Relaxed structures from a DFT study of Ge on Si's site in Si2N2O (Cmc21)

They can include metastable forms, forms that only their symmetry keeps from distorting, and reference structures, such as a clean host or a free molecule. Many lattices were held, and may come from another functional. Learned potentials proposed many of the starting structures, and made any amorphous part.

A supercell with the defect (1 Ge, 64 N, 32 O and 63 Si atoms, charge -2), relaxed in r2SCAN:
160
Lattice="4.4423 8.2515 -9.7118 -4.4423 -8.2515 -9.7118 -13.327 -2.7505 0" pbc="T T T"
N -1.948 -0.649 -18.663
Si -11.758 -3.57 -16.982
Si -10.453 -0.83 -16.984
Si -7.305 -0.833 -16.998
Si -1.579 -0.817 -16.99
O -13.332 -3.894 -16.752
O -8.879 -1.153 -16.73
N -11.383 -2.065 -16.23
N -6.377 -2.078 -16.246
N -2.494 -2.062 -16.233
N -6.913 0.665 -16.248
N -1.941 0.687 -16.225
Si -7.317 -4.671 -14.573
Si -6.01 -1.925 -14.573
Si -2.857 -1.924 -14.558
Si -7.289 0.832 -14.582
Si -1.557 0.828 -14.552
Si -10.429 0.85 -14.588
Si -10.478 -4.661 -14.546
Si -11.732 -1.914 -14.535
O -8.856 1.188 -14.357
O -8.89 -4.349 -14.335
O -4.436 -1.607 -14.318
O 0.012 1.172 -14.326
N -10.776 -0.654 -13.852
N -10.833 -6.185 -13.815
N -11.389 -3.428 -13.791
N -6.385 -3.434 -13.819
N -2.49 -3.438 -13.812
N -6.933 -0.682 -13.821
N -1.942 -0.679 -13.792
N -6.365 2.058 -13.805
N -2.484 2.067 -13.794
Si -10.45 -0.811 -12.153
Si 1.622 4.704 -12.151
Si -10.469 -6.294 -12.13
Si -7.32 -6.326 -12.147
Si -6.016 -3.586 -12.145
Si -2.864 -3.587 -12.143
Si -11.757 -3.497 -12.062
Si -7.314 -0.831 -12.149
Si -1.561 -0.838 -12.11
Si -5.998 1.922 -12.139
Si -2.842 1.918 -12.116
Si -1.551 4.68 -12.149
O 0.034 4.42 -11.967
O -8.89 -6.66 -11.914
O -13.33 -3.931 -11.889
O -4.441 -3.911 -11.906
O -8.876 -1.162 -11.912
O -4.424 1.622 -11.874
N -11.508 -1.932 -11.491
N -15.27 -7.582 -11.383
N -11.387 -7.566 -11.392
N -10.816 -4.792 -11.391
N -6.928 -4.828 -11.389
N -6.405 -2.083 -11.396
N -2.514 -2.082 -11.379
N -6.906 0.668 -11.385
N -10.699 0.768 -11.427
N -6.396 3.424 -11.379
N -2.469 3.436 -11.384
N 1.945 6.222 -11.389
N -1.953 0.664 -11.34
Ge 0.82 1.957 -10.124
Si -16.181 -10.182 -9.71
Si -14.891 -7.437 -9.709
Si -11.738 -7.432 -9.71
Si -6.002 -7.406 -9.711
Si -7.327 -4.688 -9.717
Si -10.493 -4.648 -9.682
Si -2.931 -1.972 -9.711
Si -6.072 -1.941 -9.718
Si -7.27 0.844 -9.714
Si -10.376 0.893 -9.71
Si -6.002 3.586 -9.711
Si -2.874 3.577 -9.716
Si -1.575 6.319 -9.715
Si 1.578 6.361 -9.715
Si -1.677 0.754 -9.627
O -13.321 -7.109 -9.464
O -4.425 -7.093 -9.476
O -8.877 -4.41 -9.498
O -4.502 -1.658 -9.497
O -8.81 1.274 -9.473
O -4.44 3.978 -9.508
O -0.004 6.662 -9.471
O -0.168 0.821 -9.092
N -15.249 -8.952 -8.953
N -11.411 -8.967 -8.967
N -10.76 -6.256 -8.981
N -2.529 -3.473 -8.963
N -6.422 -3.438 -8.95
N -6.96 -0.677 -8.961
N -10.834 -0.559 -8.995
N -6.313 2.064 -8.953
N -2.612 2.056 -8.957
N -1.933 4.805 -8.961
N 2.001 4.889 -8.958
N -6.912 -6.176 -8.942
N -11.375 -3.521 -8.945
N -2.123 -0.73 -8.902
N -6.947 4.809 -8.949
Si -11.775 -3.576 -7.382
Si -10.517 -0.848 -7.373
Si -10.455 -6.314 -7.299
Si -7.311 -6.325 -7.275
Si -6.035 -3.574 -7.282
Si -2.882 -3.579 -7.282
Si -7.36 -0.826 -7.29
Si -1.572 -0.839 -7.282
Si -6.019 1.926 -7.262
Si -2.894 1.921 -7.268
Si -1.557 4.666 -7.292
Si 1.604 4.674 -7.298
O -8.923 -1.15 -7.063
O 0.019 4.358 -7.069
O -8.877 -6.648 -7.018
O -13.352 -3.929 -6.988
O -4.459 -3.901 -7.04
O -4.458 1.607 -6.953
N -15.265 -7.56 -6.545
N -10.868 -4.841 -6.511
N -6.941 -4.82 -6.514
N -11.406 -2.072 -6.546
N -6.409 -2.061 -6.535
N -2.517 -2.076 -6.525
N -10.837 0.674 -6.529
N -6.965 0.685 -6.535
N -1.968 0.678 -6.526
N -6.4 3.437 -6.519
N -2.49 3.434 -6.532
Si -10.47 -4.681 -4.873
Si -11.755 -1.937 -4.89
Si -6.024 -1.922 -4.864
Si -2.872 -1.917 -4.862
Si -10.465 0.808 -4.871
Si -7.318 0.83 -4.854
Si -1.571 0.831 -4.867
Si -7.319 -4.679 -4.844
O -8.891 -4.361 -4.601
O -4.45 -1.603 -4.617
O -8.893 1.139 -4.602
O -0.001 1.146 -4.6
N -11.378 -3.435 -4.1
N -6.396 -3.429 -4.104
N -2.467 -3.411 -4.115
N -10.84 -0.693 -4.102
N -6.942 -0.682 -4.105
N -1.957 -0.668 -4.102
N -2.497 2.075 -4.107
Si -11.748 -3.58 -2.435
Si -10.456 -0.835 -2.438
Si -7.307 -0.821 -2.43
Si -1.569 -0.805 -2.434
O -13.325 -3.887 -2.187
O -8.881 -1.158 -2.193
N -11.367 -2.078 -1.668
N -6.385 -2.069 -1.677
N -1.934 0.701 -1.674
